Simulation summary

the reaction SiH2I2* → SiH2I* + I* on Ni/Si-terminated NiSi(111) precovered with 1.9 dmap per nm², 1.54 nm² cell, dmap: 1-dimethylamino-2-propoxide / rev-vdW-DF2 (remark: the layer has a lower arrangement that the search missed) / silicon-iodine distance in the activated complex (bond being broken): 2.99 Å / magnitude of the imaginary vibrational wavenumber at the saddle point, slab kept rigid: 43 cm⁻¹ / total net Bader charge of the adsorbed species in the TS geometry: -0.60 e / ZPE correction to the forward barrier: 0.00 eV
deposition of solid Rh from one Rh(CH2CHCH2)(CO)2(g) and 21/4 O2(g), releasing 5 CO2(g) and 5/2 H2O(g) / ωB97M(2) with measured sublimation enthalpies (remark: the same calculation in ωB97M-V missed its lab check) / enthalpy of reaction at 298 K: -23.99 eV
tungsten monocarbide (No. 187), isostructural with WC, tensile axis [0001], superposed isotropic tensile stress held at 2 GPa, remaining stresses relaxed, stress and strain with respect to the hydrostatically expanded crystal / DFT (r2SCAN) (remark: not checked against measurements; in r2SCAN an instability sets in before the peak) / theoretical tensile strength, taken at the first true-stress peak: 110.0 GPa / nominal tensile strain at the stress maximum: 27.5 %
oxidative addition reaction Rh(Me-amd)(CO)(g) + GeH4(g) → RhH(Me-amd)(GeH3)(CO)(g), Me-amd: N,N'-dimethylacetamidinate / collision theory for hard spheres 5 Å across (remark: not checked against measurements; no saddle was found, and the real rate may be far lower; may be far slower at low pressure) / log10 of an upper limit on the rate constant (cm³ molecule⁻¹ s⁻¹) at 100 °C in the high-pressure limit: -9.5 / log10 of an upper limit on the rate constant (cm³ molecule⁻¹ s⁻¹) at 200 °C in the high-pressure limit: -9.5 / log10 of an upper limit on the rate constant (cm³ molecule⁻¹ s⁻¹) at 300 °C in the high-pressure limit: -9.4 / log10 of an upper limit on the rate constant (cm³ molecule⁻¹ s⁻¹) at 400 °C in the high-pressure limit: -9.4
A-lanthanum sesquioxide, complex of Hf at the La position and a La-site vacancy, charge -1, spin 1/2, about C1 symmetry, nucleus: La with 7 O at 2.35 to 2.77 Å, 2.5 Å from the atom with the most spin / DD-PBE0 on HSE06 geometries (remark: this charge is never the stable one; not fully relaxed; the isotropic part lacks core polarization) / ¹³⁹La Fermi contact hyperfine coupling: 36.8 MHz / lanthanum-139 axial hyperfine parameter b (with A∥ = a + 2b): 17.0 MHz
Si(100)-(2×1), with one OH and one H on each dimer, and every OH on the same side of the row, N atom (in C3HCoNO4; bonded to H, O and Co, and to Si of the surface) of reacted Co(CO)3(NO) (turned into C3HCoNO4 (with H from the slab, on Si)), coverage 0.85 per nm² / r2SCAN ΔSCF on r2SCAN+rVV10 geometries (remark: its lab check passed, but had no case like this; the surface is metastable, as it has a lower form; other products may be lower; less sure, as electrons probably drifted into a level that the hole pulls down) / N 1s binding energy (referenced to the vacuum level of the adsorbate-free surface, calibrated to one measured line): 404.62 eV
a-Hf2Si2O5N2, reaction Hf-O + HCl → Hf-Cl + H-O of one molecule with one Hf-O bond, at one representative 2.22 Å Hf–O bond, attacked Hf coordinated by 4 O and 2 N, leaving O by 1 Si and 2 Hf at 93° and 135° to that bond / rev-vdW-DF2 on r2SCAN+rVV10 geometries (remark: the same calculation in r2SCAN+rVV10 missed its lab check on reaction energies; a learned potential made the glass; other bonds change too; the search is unsure in glasses with a metal; the molecule splits at another bond first) / reaction energy relative to the gas-phase molecule and the pristine glass (negative = exothermic): 0.05 eV
SiH2Cl2* dissociation into SiH2Cl* and Cl* on Si-terminated NiSi2(111) with 15.6 preadsorbed Ni atoms per nm², lateral cell area: 1.15 nm² / r2SCAN+rVV10//rev-vdW-DF2 (remark: the same calculation in rev-vdW-DF2 missed its lab check on clean surfaces' barriers) / activation barrier for the back reaction starting from separately adsorbed products: 0.45 eV / energy of the activated complex relative to the reactant in the gas phase: -2.03 eV
single Nb atom on S-deficient freestanding monolayer 1T-ZrS2, with a closest pair of S atoms removed from the top and bottom surfaces / r2SCAN+rVV10 (remark: not checked against measurements; the empty opening is metastable) / penetration barrier through the sheet from the landing site: 1.65 eV
amorphous oxide with a metal composition of In:Ga:Zn = 2:1:1, O atom (neighbours Ga at 1.83 Å (which has 4 O), Zn at 2.00 Å (4 O), Zn at 2.04 Å (4 O), In at 2.22 Å (5 O)), melt-quench model no. 7, without defects, 1 eV smearing, energy calibration from the experimental ZnO peak position / r2SCAN with half a core hole (remark: not checked against measurements; a learned potential made the glass) / σ_peak (O K-edge absorption, 1st of 2 peaks): 1.28 Mb / absolute height of the 2nd of 2 peaks in the oxygen K-edge absorption spectrum: 0.80 Mb
amorphous oxide with a metal composition of In:Ga:Zn = 3:1:2, O atom (neighbours Zn at 1.87 Å (which has 4 O), Ga at 1.97 Å (5 O), In at 2.13 Å (6 O), In at 2.34 Å (7 O)), melt-quench model no. 6, without defects, 1 eV smearing, energy calibration from the experimental ZnO peak position / LAK with a full core hole on r2SCAN geometries (remark: such values missed their lab check; a learned potential made the glass) / O K-edge absorption threshold (taken at a cross-section of 0.25 Mb): 532.15 eV / centre of gravity of the oxygen K-edge X-ray absorption spectrum over 528–548 eV: 539.01 eV / location of the 1st of 2 maxima in the O K-edge absorption cross-section: 534.2 eV / absorption peak position E_peak at the O K edge (peak 2 of 2): 544.0 eV
trisilicon tetranitride, recoiling Si atom, β-Si3N4 crystal structure, CN = 4 (N), 182-atom box at 0 K, knocked ca. 3° off [0001], 31° from a direct hit on a bonded neighbour, Si atom 2.9 Å downrange at a lateral offset of 0.1 Å, single run with E_PKA = 106 eV / RPBE on r2SCAN geometries (remark: not checked against measurements) / stored defect energy after relaxation: 17.47 eV